Relaxed structures from a DFT study of an As vacancy near the interface of HfO2 on Ga-terminated GaAs(001)

They can include metastable forms and reference structures, such as a clean host or a free molecule. Learned potentials proposed many of the starting structures, and made any amorphous part.

A periodic cell (As39Ga48H2Hf38O87, charge -2, net moment 1 μB), relaxed in r2SCAN:
214
Lattice="11.3358 0 0 0 11.3358 0 0.2078 -0.655 27.7449" pbc="T T T"
Ga 8.303 0.371 0.244
Ga 3.371 10.872 0.224
Ga 5.509 8.323 0.258
Ga 11.067 3.056 0.391
Ga 5.924 2.702 0.46
Ga 2.515 5.548 0.47
Ga 0.412 8.174 0.584
Ga 8.691 5.6 0.785
As 7.192 9.797 1.543
As 4.352 1.301 1.666
As 9.936 1.385 1.755
As 4.204 6.892 1.761
As 1.676 9.841 1.771
As 1.344 4.084 1.91
As 7.159 4.176 1.954
As 10.128 7.066 2.014
Ga 0.131 -0.062 3.12
Ga 5.812 11.201 3.106
Ga 2.924 2.683 3.184
Ga 8.595 8.556 3.197
Ga 8.599 2.744 3.317
Ga 5.694 5.619 3.256
Ga 2.914 8.36 3.276
Ga 0.108 5.587 3.422
As 1.5 1.317 4.609
As 7.168 1.286 4.631
As 4.301 4.148 4.621
As 7.164 7.07 4.579
As 4.367 9.834 4.583
As 10.046 9.915 4.611
As 9.991 4.161 4.731
As 1.536 7.012 4.765
Ga 2.93 -0.108 6.039
Ga 5.759 2.746 6.046
Ga 8.641 -0.038 6.099
Ga 0.116 2.744 6.104
Ga 2.932 5.549 6.141
Ga 8.545 5.634 6.06
Ga 5.765 8.449 6.051
Ga 0.083 8.487 6.109
As 4.346 1.32 7.434
As 10.035 1.377 7.541
As 1.511 4.14 7.525
As 7.164 4.188 7.463
As 4.359 7.026 7.476
As 9.977 7.039 7.45
As 1.494 9.912 7.532
As 7.189 9.858 7.453
Ga 5.774 -0.065 8.887
Ga 2.965 2.697 8.929
Ga 11.312 5.544 8.893
Ga 5.771 5.617 8.909
Ga 2.896 8.417 8.905
Ga 8.588 8.459 8.894
Ga 8.647 2.862 8.964
Ga 0.161 0.072 9.068
As 1.476 6.924 10.233
As 7.198 1.347 10.29
As 4.353 4.194 10.275
As 7.178 7.06 10.332
As 4.361 9.831 10.285
As 9.961 9.903 10.302
As 10.138 4.092 10.442
As 1.559 1.539 10.527
Ga 8.579 5.51 11.62
Ga 11.399 8.393 11.558
Ga 2.979 -0.049 11.689
Ga 5.766 2.766 11.674
Ga 2.662 5.315 11.749
Ga 8.584 -0.018 11.849
Ga 5.69 8.405 11.769
As 10.344 1.591 12.754
Ga 1.306 3.396 12.775
As 1.497 9.738 12.944
As 4.229 6.878 13
As 7.184 4.191 13.143
As 9.847 7.118 13.067
As 4.352 1.433 13.166
As 6.969 9.87 13.277
Ga 11.067 -0.328 14.006
Ga 8.708 2.581 14.189
Ga 5.519 5.426 14.449
Ga 2.793 8.241 14.382
Ga 6.001 0.408 14.605
Ga 8.536 8.598 14.608
Ga 3.025 3.01 14.687
O 7.63 1.266 14.903
O 9.769 9.962 14.934
Ga 11.164 6.759 14.968
O 1.667 6.913 15.183
O 4.245 4.346 15.344
H 3.385 9.148 15.509
O 0.502 -0.109 15.72
O 9.047 2.977 16.053
O 5.995 5.988 16.183
O 3.146 2.049 16.284
O 8.286 7.772 16.333
O 5.817 0.866 16.443
O 11 8.099 16.384
O 10.92 5.606 16.463
O 5.595 9.055 16.785
Hf 10.411 10.21 16.893
Hf 1.629 0.904 16.996
Hf 7.803 1.48 16.981
O 3.289 -0.247 17.116
O 0.746 2.768 17.147
O 8.719 -0.172 17.224
O 3.615 7.171 17.21
Hf 10.374 3.812 17.308
Hf 4.301 5.146 17.278
Hf 1.592 6.953 17.261
Hf 6.449 7.481 17.466
O 2.255 5.063 17.667
Hf 9.786 7.225 17.818
O 1.812 8.923 17.82
Hf 3.906 9.33 17.799
Hf 4.529 1.356 17.905
O 11.345 0.267 18.176
O 4.098 3.411 18.362
O 9.208 5.277 18.372
O 6.525 1.928 18.64
O 9.148 2.352 18.582
O 10.341 9.102 18.625
O 5.438 5.974 18.736
Hf 1.988 3.482 18.888
O 0.244 6.936 18.894
O 7.978 7.724 18.868
O 2.455 1.456 18.983
O 4.899 -0.298 19.067
O 11.254 3.816 19.222
O 5.062 8.39 19.335
Hf 0.885 8.972 19.635
Hf 10.59 1.138 19.84
O 2.579 7.245 20.018
O 2.705 10.04 20.101
Hf 9.611 4.668 20.228
Hf 7.641 2.099 20.288
O 8.827 0.437 20.416
Hf 4.553 6.702 20.503
O 2.269 4.543 20.599
O 0.192 10.734 20.652
Hf 7.932 8.022 20.803
Hf 4.854 9.935 20.764
O 7.7 4.082 20.857
Hf 2.303 0.419 21.143
O 0.799 1.869 21.054
O 9.724 2.718 21.119
O 9.261 6.513 21.134
O 6.774 9.669 21.247
O 5.039 4.728 21.321
O 6.471 6.776 21.356
Hf 1.452 6.375 21.464
O 0.498 8.186 21.501
O 11.158 5.07 21.553
O 9.257 9.365 21.595
O 3.492 2.168 21.717
O 6.723 1.131 21.802
O 4.392 8.306 21.94
O 4.173 -0.088 22.104
Hf 8.067 -0.413 22.247
Hf 3.4 4.053 22.256
O 3.211 6.195 22.435
Hf 11.27 3.109 22.46
Hf 6.686 4.937 22.45
Hf 11.071 9.844 22.614
O 1.61 10.746 22.755
Hf 10.036 6.294 23.102
O 9.885 0.153 23.163
O 1.641 3.871 23.251
Hf 4.737 1.442 23.375
O 7.976 6.234 23.37
O 0.684 6.424 23.523
O 6.375 3.027 23.571
O 9.913 4.226 23.557
O 10.106 8.313 23.725
Hf 4.142 7.622 23.839
O 0.349 1.939 24.02
O 5.554 5.612 24.057
O 7.623 10.234 24.051
O 3.922 3.387 24.209
O 4.347 9.765 24.399
O 2.998 1.089 24.489
O 2.297 8.289 24.536
O 6.015 7.972 24.582
Hf 2.412 10.376 24.702
O 11.504 10.214 24.78
O 5.898 0.699 24.851
Hf 10.554 0.697 25.149
Hf 1.929 2.897 25.092
O 3.333 6.118 25.228
O 9.142 2.149 25.305
O 9.638 6.277 25.302
Hf 7.391 6.518 25.314
Hf 6.15 9.84 25.287
Hf 7.129 2.344 25.351
Hf 1.388 6.556 25.42
O 7.761 4.383 25.529
Hf 9.855 4.242 25.588
O 0.611 4.557 25.584
Hf 9.9 8.783 25.628
Hf 4.741 4.693 25.707
O 7.987 8.344 26.112
O 0.511 1.79 26.461
O 9.557 10.667 26.459
O 11.429 7.921 26.552
O 2.493 10.628 26.615
O 5.725 3.068 26.652
O 3.083 3.868 26.661
O 5.845 6.227 26.708
O 7.323 0.958 27.214
O 5.078 9.262 27.162
H 8.242 5.914 27.478
O 1.764 6.3 27.516
O 10.03 3.735 27.587

A periodic cell (As39Ga48H2Hf38O87, charge +3), relaxed in HSE06:
214
Lattice="11.3358 0 0 0 11.3358 0 0.2078 -0.655 27.7449" pbc="T T T"
Ga 8.296 0.364 0.23
Ga 5.501 8.308 0.231
Ga 3.368 10.861 0.207
Ga 5.906 2.685 0.439
Ga 11.052 3.049 0.372
Ga 2.501 5.541 0.455
Ga 0.399 8.161 0.568
Ga 8.679 5.582 0.765
As 7.183 9.775 1.52
As 4.345 1.28 1.656
As 9.932 1.368 1.745
As 4.201 6.879 1.747
As 1.669 9.826 1.753
As 1.338 4.059 1.893
As 7.15 4.153 1.936
As 10.122 7.043 2.002
Ga 5.8 11.17 3.047
Ga 2.915 2.658 3.127
Ga 8.583 8.531 3.141
Ga 0.121 11.245 3.055
Ga 5.695 5.604 3.206
Ga 2.907 8.344 3.224
Ga 8.581 2.715 3.268
Ga 0.101 5.551 3.368
As 4.365 9.806 4.549
As 7.151 1.249 4.583
As 1.494 1.282 4.56
As 4.305 4.122 4.572
As 7.165 7.043 4.554
As 10.037 9.882 4.563
As 9.972 4.133 4.688
As 1.538 6.973 4.705
Ga 5.744 2.704 5.95
Ga 2.927 -0.131 5.95
Ga 8.601 -0.099 6.001
Ga 0.091 2.692 5.988
Ga 2.968 5.547 6.04
Ga 8.544 5.603 5.992
Ga 0.065 8.42 5.986
Ga 5.763 8.425 5.986
As 4.351 1.283 7.381
As 10.013 1.314 7.44
As 1.516 4.11 7.388
As 7.142 4.148 7.401
As 4.372 6.998 7.445
As 9.977 7.009 7.407
As 1.501 9.814 7.414
As 7.176 9.82 7.421
Ga 2.96 2.725 8.744
Ga 0.095 5.549 8.709
Ga 0.068 -0.137 8.821
Ga 5.76 -0.102 8.819
Ga 8.553 2.721 8.8
Ga 5.803 5.599 8.838
Ga 2.931 8.423 8.822
Ga 8.565 8.404 8.826
As 1.627 1.269 10.189
As 4.371 4.106 10.214
As 9.979 4.232 10.19
As 1.447 6.948 10.19
As 7.165 1.307 10.266
As 7.192 7.01 10.315
As 4.357 9.825 10.278
As 9.94 9.829 10.252
Ga 11.217 2.482 11.211
Ga 3.201 5.825 11.386
Ga 11.347 8.363 11.57
Ga 8.478 -0.17 11.732
Ga 2.924 -0.148 11.721
Ga 5.803 2.761 11.67
Ga 8.601 5.579 11.715
Ga 5.741 8.415 11.725
As 10.097 1.329 12.929
As 1.515 9.635 12.932
As 4.402 1.359 13.097
As 7.203 4.189 13.118
As 4.362 6.943 13.148
As 9.893 7.11 13.124
As 7.025 9.796 13.282
Ga 11.172 10.847 14.086
Ga 8.598 2.616 14.277
Ga 2.812 8.252 14.501
Ga 6.088 0.327 14.575
Ga 5.703 5.452 14.563
Ga 8.576 8.579 14.692
O 7.68 1.162 14.934
O 9.771 9.972 14.933
Ga 11.202 6.77 15.055
Ga 4.215 2.485 15.179
O 1.704 6.936 15.233
O 4.592 4.241 15.448
H 3.493 9.274 15.435
O 0.512 -0.107 15.747
O 8.977 3.041 16.044
O 5.584 1.356 16.223
O 6.016 6.141 16.227
O 3.016 2.216 16.442
O 8.276 7.853 16.377
O 10.99 8.12 16.396
O 10.901 5.603 16.465
O 5.567 9.204 16.86
Hf 10.372 10.234 16.956
O 3.336 -0.154 17.1
Hf 1.603 0.922 17.063
Hf 7.815 1.548 17.051
O 8.671 -0.142 17.22
O 0.673 2.749 17.193
O 3.658 7.234 17.233
Hf 10.349 3.84 17.356
Hf 4.352 5.203 17.363
Hf 1.639 6.997 17.353
Hf 6.395 7.616 17.576
O 2.304 5.095 17.673
O 1.821 8.989 17.823
Hf 9.776 7.247 17.86
Hf 3.883 9.44 17.928
Hf 4.482 1.409 18.065
O 11.324 0.269 18.189
O 4.135 3.461 18.44
O 9.194 5.309 18.396
O 9.139 2.36 18.532
O 6.529 1.864 18.645
O 10.336 9.129 18.639
O 5.449 6.024 18.775
Hf 1.97 3.531 18.899
O 0.241 6.978 18.888
O 7.979 7.778 18.898
O 2.475 1.495 18.998
O 4.886 -0.267 19.117
O 11.25 3.909 19.217
O 5.09 8.428 19.367
Hf 0.901 8.999 19.674
Hf 10.585 1.118 19.889
O 2.555 7.269 19.995
O 2.725 10.071 20.084
Hf 7.642 2.101 20.342
Hf 9.592 4.703 20.263
O 8.816 0.444 20.423
O 2.261 4.564 20.601
Hf 4.542 6.725 20.575
O 0.209 10.747 20.665
O 7.695 4.083 20.878
Hf 7.929 8.036 20.853
Hf 4.872 9.946 20.852
O 0.796 1.882 21.048
O 9.722 2.723 21.08
Hf 2.292 0.426 21.203
O 9.26 6.533 21.151
O 5.026 4.751 21.331
O 6.778 9.681 21.305
O 6.459 6.79 21.377
Hf 1.437 6.386 21.485
O 0.501 8.203 21.502
O 11.146 5.083 21.568
O 9.256 9.383 21.621
O 3.48 2.172 21.736
O 6.743 1.143 21.822
O 4.377 8.322 21.961
O 4.16 -0.072 22.138
Hf 8.079 -0.401 22.295
Hf 3.391 4.058 22.265
O 3.215 6.215 22.419
Hf 11.267 3.123 22.471
Hf 6.67 4.942 22.476
Hf 11.063 9.833 22.65
O 1.61 10.728 22.773
Hf 10.025 6.295 23.135
O 9.9 0.165 23.161
O 1.63 3.881 23.244
Hf 4.702 1.458 23.431
O 7.964 6.236 23.374
O 9.896 4.219 23.548
O 0.684 6.44 23.519
O 6.344 3.035 23.593
O 10.098 8.31 23.741
Hf 4.138 7.618 23.883
O 0.338 1.954 24.026
O 5.543 5.621 24.067
O 7.644 10.242 24.088
O 3.895 3.389 24.215
O 4.34 9.757 24.425
O 2.978 1.089 24.512
O 6.013 7.975 24.602
O 2.295 8.285 24.567
Hf 2.406 10.365 24.727
O 11.489 10.211 24.785
O 5.896 0.697 24.859
Hf 1.911 2.904 25.101
Hf 10.553 0.699 25.154
O 3.328 6.112 25.23
O 9.136 2.143 25.308
O 9.628 6.259 25.298
Hf 7.39 6.515 25.32
Hf 6.15 9.841 25.297
Hf 7.126 2.343 25.351
Hf 1.381 6.553 25.423
O 7.757 4.377 25.538
Hf 9.847 4.221 25.579
O 0.602 4.554 25.582
Hf 9.886 8.786 25.642
Hf 4.737 4.685 25.708
O 7.984 8.333 26.137
O 0.502 1.789 26.461
O 9.563 10.666 26.473
O 11.41 7.906 26.557
O 2.467 10.628 26.634
O 5.718 3.056 26.653
O 3.082 3.868 26.668
O 5.839 6.218 26.713
O 7.31 0.939 27.225
O 5.076 9.26 27.181
H 8.222 5.929 27.497
O 1.761 6.298 27.522
O 10.022 3.726 27.588

A periodic cell (As39Ga48H2Hf38O87, charge +3), relaxed in HSE06:
214
Lattice="11.3358 0 0 0 11.3358 0 0.2078 -0.655 27.7449" pbc="T T T"
Ga 8.3 0.366 0.23
Ga 5.502 8.309 0.229
Ga 3.371 10.865 0.202
Ga 5.911 2.689 0.436
Ga 11.053 3.053 0.37
Ga 2.503 5.543 0.455
Ga 0.399 8.167 0.565
Ga 8.679 5.588 0.757
As 7.178 9.783 1.518
As 4.341 1.29 1.651
As 9.929 1.378 1.746
As 4.196 6.889 1.746
As 1.665 9.838 1.748
As 1.332 4.069 1.893
As 7.146 4.165 1.932
As 10.116 7.053 1.996
Ga 5.795 11.182 3.042
Ga 2.912 2.67 3.123
Ga 8.579 8.543 3.137
Ga 0.117 11.256 3.052
Ga 5.692 5.618 3.202
Ga 2.902 8.358 3.22
Ga 8.576 2.729 3.264
Ga 0.093 5.564 3.364
As 4.356 9.823 4.545
As 1.488 1.297 4.557
As 7.142 1.267 4.578
As 4.298 4.139 4.566
As 7.158 7.06 4.551
As 10.03 9.897 4.56
As 9.963 4.151 4.686
As 1.529 6.99 4.7
Ga 2.918 -0.113 5.947
Ga 5.737 2.727 5.944
Ga 8.591 -0.08 5.993
Ga 0.083 2.709 5.982
Ga 2.957 5.565 6.032
Ga 8.536 5.623 5.99
Ga 0.056 8.437 5.982
Ga 5.755 8.444 5.981
As 4.34 1.309 7.374
As 9.999 1.336 7.433
As 1.503 4.132 7.382
As 7.129 4.173 7.4
As 4.358 7.019 7.438
As 9.966 7.032 7.405
As 1.486 9.836 7.41
As 7.165 9.843 7.414
Ga 2.949 2.751 8.735
Ga 0.08 5.569 8.706
Ga 5.751 -0.073 8.808
Ga 11.383 -0.118 8.816
Ga 8.544 2.747 8.794
Ga 5.789 5.629 8.835
Ga 2.917 8.445 8.814
Ga 8.553 8.432 8.822
As 1.604 1.3 10.173
As 4.355 4.132 10.212
As 9.959 4.258 10.19
As 1.43 6.974 10.183
As 7.159 1.33 10.261
As 7.174 7.047 10.31
As 4.346 9.857 10.261
As 9.916 9.86 10.258
Ga 11.195 2.505 11.208
Ga 3.195 5.867 11.372
Ga 11.321 8.384 11.563
Ga 2.89 -0.13 11.689
Ga 5.802 2.792 11.654
Ga 8.57 5.609 11.71
Ga 5.745 8.479 11.719
Ga 8.464 -0.132 11.753
As 10.088 1.371 12.944
As 1.49 9.663 12.917
As 4.404 1.355 13.071
As 7.173 4.224 13.122
As 4.348 7.019 13.119
As 9.856 7.14 13.115
As 6.99 9.867 13.307
Ga 11.153 10.869 14.085
Ga 8.583 2.666 14.29
Ga 5.647 5.509 14.525
Ga 2.773 8.277 14.49
Ga 6.036 0.353 14.693
Ga 8.541 8.605 14.698
O 7.645 1.231 14.908
Ga 3.782 2.745 14.851
O 9.772 9.968 14.933
Ga 11.17 6.763 15.036
O 1.678 6.934 15.194
O 4.372 4.372 15.314
H 3.447 9.284 15.441
O 0.524 -0.118 15.74
O 8.992 3.026 16.06
O 6.004 6.063 16.228
O 3.098 2.095 16.311
O 5.761 1.023 16.416
O 10.915 5.584 16.447
O 8.258 7.821 16.362
O 10.977 8.102 16.39
O 5.546 9.134 16.849
Hf 10.397 10.216 16.957
O 3.319 -0.2 17.129
Hf 1.617 0.908 17.062
Hf 7.813 1.499 17.052
O 0.734 2.758 17.147
O 8.694 -0.179 17.207
O 3.627 7.21 17.217
Hf 4.321 5.193 17.344
Hf 1.607 6.973 17.321
Hf 10.374 3.812 17.353
Hf 6.393 7.571 17.572
O 2.281 5.082 17.681
O 1.806 8.957 17.819
Hf 9.771 7.231 17.859
Hf 3.873 9.398 17.933
Hf 4.535 1.36 18.021
O 11.334 0.267 18.181
O 4.12 3.427 18.355
O 9.219 5.285 18.39
O 9.169 2.337 18.548
O 10.34 9.109 18.64
O 6.545 1.894 18.678
O 5.422 6 18.764
Hf 1.985 3.513 18.919
O 0.236 6.952 18.876
O 7.977 7.752 18.892
O 2.478 1.487 18.97
O 4.902 -0.29 19.122
O 11.268 3.859 19.216
O 5.095 8.4 19.368
Hf 0.909 8.97 19.677
Hf 10.591 1.114 19.885
O 2.555 7.265 20.014
O 2.732 10.048 20.075
Hf 9.607 4.683 20.259
O 8.828 0.431 20.432
Hf 7.654 2.092 20.354
O 2.288 4.559 20.606
Hf 4.543 6.708 20.578
O 0.222 10.73 20.658
Hf 7.937 8.019 20.849
Hf 4.884 9.931 20.846
O 7.714 4.077 20.886
O 0.813 1.87 21.046
O 9.737 2.711 21.093
O 9.268 6.515 21.145
Hf 2.301 0.407 21.192
O 5.039 4.735 21.331
O 6.787 9.662 21.304
O 6.466 6.775 21.37
Hf 1.45 6.371 21.5
O 0.496 8.18 21.506
O 11.162 5.07 21.56
O 9.264 9.366 21.62
O 3.489 2.161 21.734
O 6.749 1.123 21.832
O 4.387 8.307 21.964
O 4.166 -0.087 22.132
Hf 8.087 -0.418 22.295
Hf 3.411 4.045 22.277
O 3.23 6.2 22.43
Hf 11.282 3.111 22.471
Hf 6.683 4.935 22.475
Hf 11.071 9.824 22.645
O 1.62 10.716 22.766
Hf 10.034 6.29 23.13
O 9.908 0.153 23.161
O 1.643 3.873 23.247
Hf 4.715 1.44 23.422
O 7.973 6.237 23.372
O 9.91 4.215 23.544
O 0.691 6.427 23.523
O 6.352 3.027 23.586
O 10.109 8.303 23.741
Hf 4.147 7.611 23.884
O 0.351 1.945 24.028
O 5.553 5.612 24.069
O 7.657 10.227 24.094
O 3.907 3.377 24.224
O 4.349 9.751 24.422
O 2.988 1.079 24.507
O 6.02 7.967 24.607
O 2.302 8.278 24.564
Hf 2.413 10.359 24.721
O 11.498 10.207 24.783
O 5.907 0.688 24.858
Hf 1.922 2.896 25.103
Hf 10.561 0.692 25.152
O 3.335 6.107 25.236
O 9.144 2.138 25.302
Hf 7.134 2.338 25.346
O 9.637 6.251 25.296
Hf 7.399 6.508 25.322
Hf 6.157 9.835 25.297
Hf 1.387 6.549 25.425
O 7.766 4.371 25.533
Hf 9.858 4.216 25.574
O 0.613 4.547 25.584
Hf 9.89 8.785 25.64
Hf 4.744 4.681 25.711
O 7.992 8.325 26.142
O 0.507 1.787 26.464
O 9.57 10.664 26.475
O 5.726 3.054 26.648
O 11.414 7.905 26.554
O 2.469 10.625 26.629
O 3.09 3.864 26.674
O 5.846 6.214 26.716
O 7.317 0.944 27.226
O 5.079 9.262 27.18
H 8.223 5.933 27.489
O 1.762 6.3 27.524
O 10.023 3.729 27.587

A periodic cell (As39Ga48H2Hf38O87, charge +2, net moment 1 μB), relaxed in HSE06:
214
Lattice="11.3358 0 0 0 11.3358 0 0.2078 -0.655 27.7449" pbc="T T T"
Ga 8.299 0.364 0.231
Ga 5.502 8.308 0.233
Ga 3.369 10.862 0.207
Ga 5.911 2.689 0.441
Ga 11.053 3.05 0.373
Ga 2.501 5.54 0.458
Ga 0.399 8.164 0.568
Ga 8.679 5.586 0.761
As 7.178 9.783 1.522
As 4.34 1.289 1.653
As 9.928 1.375 1.747
As 4.194 6.885 1.746
As 1.665 9.833 1.753
As 1.331 4.066 1.898
As 7.146 4.164 1.936
As 10.115 7.052 1.999
Ga 2.913 2.666 3.137
Ga 8.578 8.541 3.148
Ga 5.794 11.182 3.054
Ga 0.117 11.256 3.065
Ga 5.687 5.613 3.212
Ga 2.901 8.35 3.23
Ga 8.578 2.728 3.274
Ga 0.091 5.563 3.376
As 4.354 9.819 4.549
As 1.486 1.297 4.568
As 7.143 1.267 4.585
As 4.296 4.136 4.58
As 7.154 7.057 4.556
As 10.03 9.896 4.567
As 9.963 4.148 4.697
As 1.527 6.987 4.712
Ga 2.915 -0.123 5.963
Ga 8.596 -0.075 6.009
Ga 0.088 2.715 6.009
Ga 5.745 2.73 5.966
Ga 8.528 5.619 6.006
Ga 0.06 8.442 6.004
Ga 5.752 8.441 5.994
Ga 2.943 5.551 6.055
As 4.341 1.304 7.374
As 10 1.338 7.446
As 1.5 4.13 7.421
As 7.142 4.166 7.425
As 4.352 7.013 7.441
As 9.962 7.031 7.407
As 1.48 9.847 7.434
As 7.166 9.843 7.419
Ga 11.367 5.553 8.745
Ga 5.75 -0.073 8.817
Ga 2.933 2.7 8.77
Ga 8.585 2.759 8.843
Ga 5.779 5.622 8.845
Ga 2.911 8.435 8.824
Ga 8.553 8.43 8.832
Ga 11.392 -0.079 8.861
As 1.547 1.341 10.224
As 4.351 4.116 10.209
As 1.415 6.971 10.182
As 7.16 1.334 10.262
As 10.003 4.205 10.251
As 7.168 7.042 10.311
As 4.344 9.848 10.26
As 9.92 9.862 10.257
Ga 3.105 5.776 11.399
Ga 2.871 -0.117 11.646
Ga 0.288 2.923 11.588
Ga 11.326 8.393 11.572
Ga 8.504 -0.091 11.749
Ga 5.81 2.8 11.663
Ga 8.583 5.588 11.676
Ga 5.735 8.468 11.72
As 10.155 1.433 12.859
As 1.478 9.694 12.925
As 4.396 1.353 13.06
As 7.197 4.217 13.132
As 4.322 6.991 13.089
As 9.842 7.139 13.104
As 6.994 9.878 13.287
Ga 11.121 10.934 14.066
Ga 8.639 2.627 14.263
Ga 5.64 5.501 14.5
Ga 2.765 8.276 14.453
Ga 6.032 0.359 14.672
Ga 8.54 8.613 14.677
Ga 3.74 2.761 14.813
O 7.635 1.243 14.905
O 9.773 9.974 14.93
Ga 11.165 6.759 15.014
O 1.671 6.934 15.182
O 4.359 4.372 15.308
H 3.443 9.249 15.443
O 0.518 -0.109 15.735
O 9.009 3.01 16.056
O 5.997 6.061 16.212
O 3.106 2.085 16.293
O 5.768 0.992 16.418
O 10.912 5.59 16.444
O 8.26 7.822 16.353
O 10.981 8.101 16.382
O 5.552 9.126 16.842
Hf 10.402 10.216 16.938
Hf 1.618 0.91 17.048
Hf 7.81 1.497 17.032
O 3.312 -0.205 17.128
O 0.74 2.765 17.143
O 8.703 -0.173 17.206
O 3.621 7.209 17.215
Hf 10.374 3.813 17.34
Hf 4.316 5.195 17.326
Hf 1.6 6.976 17.297
Hf 6.404 7.561 17.549
O 2.276 5.086 17.671
Hf 9.774 7.231 17.844
O 1.805 8.953 17.816
Hf 3.876 9.388 17.912
Hf 4.536 1.358 18.002
O 11.339 0.268 18.178
O 4.115 3.429 18.34
O 9.219 5.284 18.383
O 9.163 2.342 18.554
O 10.341 9.108 18.63
O 6.541 1.899 18.667
O 5.422 5.998 18.753
Hf 1.987 3.514 18.905
O 0.239 6.952 18.869
O 7.977 7.745 18.885
O 2.477 1.49 18.966
O 4.899 -0.291 19.114
O 11.266 3.851 19.213
O 5.086 8.399 19.363
Hf 0.902 8.967 19.666
Hf 10.591 1.116 19.874
O 2.557 7.263 20.02
O 2.727 10.046 20.076
Hf 9.607 4.678 20.25
Hf 7.653 2.091 20.337
O 8.829 0.43 20.426
O 2.285 4.555 20.602
Hf 4.542 6.707 20.564
O 0.216 10.727 20.655
Hf 7.935 8.016 20.838
Hf 4.877 9.929 20.832
O 7.711 4.074 20.879
O 0.808 1.864 21.047
O 9.736 2.711 21.093
O 9.264 6.51 21.142
Hf 2.298 0.404 21.185
O 5.037 4.732 21.327
O 6.785 9.661 21.286
O 6.466 6.771 21.364
Hf 1.45 6.369 21.495
O 0.492 8.177 21.501
O 11.16 5.068 21.556
O 9.26 9.361 21.613
O 3.487 2.159 21.734
O 6.747 1.122 21.82
O 4.389 8.304 21.959
O 4.165 -0.09 22.127
Hf 8.082 -0.419 22.282
Hf 3.407 4.043 22.271
O 3.227 6.197 22.43
Hf 11.279 3.11 22.466
Hf 6.681 4.932 22.469
Hf 11.068 9.822 22.637
O 1.616 10.714 22.763
Hf 10.031 6.287 23.124
O 9.9 0.146 23.162
O 1.641 3.87 23.244
Hf 4.713 1.437 23.417
O 7.971 6.232 23.37
O 9.909 4.214 23.543
O 0.687 6.425 23.521
O 6.351 3.021 23.583
O 10.106 8.301 23.737
Hf 4.143 7.609 23.877
O 0.346 1.942 24.024
O 5.552 5.606 24.066
O 7.64 10.225 24.077
O 3.904 3.375 24.221
O 4.345 9.748 24.418
O 2.985 1.076 24.503
O 6.015 7.962 24.604
O 2.299 8.275 24.559
Hf 2.41 10.357 24.719
O 11.497 10.205 24.781
O 5.901 0.686 24.858
Hf 10.557 0.69 25.15
Hf 1.919 2.894 25.1
O 3.333 6.106 25.233
O 9.141 2.135 25.299
Hf 7.129 2.334 25.346
O 9.635 6.25 25.293
Hf 7.396 6.505 25.319
Hf 6.153 9.831 25.294
Hf 1.385 6.546 25.424
O 7.763 4.368 25.529
Hf 9.854 4.215 25.574
O 0.61 4.545 25.581
Hf 9.891 8.781 25.637
Hf 4.74 4.68 25.71
O 7.99 8.325 26.131
O 0.504 1.785 26.461
O 9.564 10.661 26.468
O 5.723 3.053 26.648
O 11.414 7.903 26.553
O 2.473 10.62 26.626
O 3.085 3.862 26.671
O 5.845 6.213 26.714
O 7.317 0.945 27.223
O 5.075 9.258 27.176
H 8.226 5.925 27.481
O 1.758 6.295 27.521
O 10.022 3.727 27.584
